Calculated properties

CaSiAs2 (I-42d) was studied in TM, where its effective mass of electrons equals 0.47 m_0. K3SbSe3 (R3m, no. 160) was studied in DFT-PBEsol (remark: doubtful), where its effective mass of electrons equals 0.97 m_0. ordered Cs0.2K0.2Na0.6H (Cm, no. 8) was studied in DFT-r2SCAN, where its effective mass of electrons equals 0.72 m_0. ordered Sc0.5In0.5N (Pmmn, no. 59) was studied in DFT-r2SCAN (remark: doubtful), where its effective mass of electrons equals 0.75 m_0. As2In6P3Sb (Pmm2, no. 25) was studied in DFT-r2SCAN (remark: doubtful: the gap is so narrow that the bands may be inverted), where its effective mass of electrons equals 0.03 m_0. ordered Y2Al0.5Ga0.5N3 (C2/m, no. 12) was studied in DFT-r2SCAN, where its effective mass of electrons equals 0.35 m_0. Within TASK, Au3Se4V (P-43m, no. 215) (remark: doubtful) is found to have an effective mass of electrons of 1.53 m_0. Within DFT-PBEsol, CsNa2Sc3Se6 (Cm) (remark: doubtful) is found to have an effective mass of electrons of 0.76 m_0. Ca3Cd2Se4Te (Cm, no. 8) was studied in optB88-vdW, where its effective mass of electrons equals 0.45 m_0. AuInTi (F-43m, no. 216) was studied in TASK, where its effective mass of electrons equals 0.78 m_0. Within DFT-r2SCAN, ordered TiRhSb0.5As0.5 (P-4m2, no. 115) (remark: doubtful) is found to have an effective mass of electrons of 0.65 m_0. Within DFT-r2SCAN, Mg6SSe2Te3 (Pm, no. 6) is found to have an effective mass of electrons of 0.25 m_0. Within AM05, MgPbSSe (P-4m2, no. 115) is found to have an effective mass of electrons of 0.48 m_0. Within HLE17, AgCu2PSe4 (I-42m) is found to have an effective mass of electrons of 0.15 m_0. Ca2OTe (I-42d) was studied in DFT-PBEsol, where its effective mass of electrons equals 0.26 m_0. F6MnRb2V (Fm-3m, no. 225) was studied in PBEsol+U, where its effective mass of electrons equals 0.48 m_0. Within DFT-r2SCAN, F6LuNa3 (R3, no. 146) is found to have an effective mass of electrons of 0.58 m_0. Within DFT-r2SCAN, CdLi2Se4Si (I-42m, no. 121) is found to have an effective mass of electrons of 0.21 m_0. Within AM05, Mg4HgSe2Te3 (Imm2) is found to have an effective mass of electrons of 0.14 m_0. NaSr2AcTe4 (P2/m) was studied in DFT-r2SCAN, where its effective mass of electrons equals 0.41 m_0. Ba3S2Te (P-3m1, no. 164) was studied in DFT-r2SCAN, where its effective mass of electrons equals 0.43 m_0. Within r2SCAN+D3(BJ), Br2ClSc (C2/m, no. 12) (remark: doubtful) is found to have an effective mass of electrons of 1.64 m_0. Within DFT-PBEsol, Al4CO3S (Cmc21, no. 36) is found to have an effective mass of electrons of 0.33 m_0. ordered Zn0.25Cd0.75Se0.25Te0.75 (Pmm2, no. 25) was studied in DFT-r2SCAN, where its effective mass of electrons equals 0.09 m_0. Within PBEsol+U, ordered Mg0.5Hg0.25Zn0.25Te0.75S0.25 (Cm, no. 8) is found to have an effective mass of electrons of 0.12 m_0. MgSnAsP (I212121) was studied in DFT (LDA), where its effective mass of electrons equals 0.09 m_0. Within MVS, C4Si3Zr (Amm2, no. 38) is found to have an effective mass of electrons of 0.42 m_0. Within DFT (LDA), BrIK4O (I4mm, no. 107) is found to have an effective mass of electrons of 0.34 m_0. Within r2SCAN+D4+SOC, AsNa3Sb2Sr3 (P-62m, no. 189) is found to have an effective mass of electrons of 0.21 m_0. Within DFT-PBEsol, GaAl4P5 (Imm2) (remark: doubtful) is found to have an effective mass of electrons of 0.32 m_0. CdHfN2 (R-3m, no. 166) was studied in DFT (LDA) (remark: doubtful), where its effective mass of electrons equals 0.24 m_0. Na6OTe2 (Fm-3m) was studied in DFT-r2SCAN, where its effective mass of electrons equals 0.21 m_0.